DFT results

## Mg2GdAg in I4/mmm, at 1.5 GPa
HSE06 results
volume: 21.8 Å3/atom

## Al6N5P in R3
PBEsol results
average electron effective mass: 0.27 m_0

## orthorhombic Y-Cr-Ru compound Y2CrRu2 in Immm
r²SCAN results
volume: 19.3 Å3/atom

## trigonal Ru-Pd-Co compound RuPd3Co2 in P3m1
PET-OMat-S (machine-learned potential) results
enthalpy of formation: 0.10 eV per atom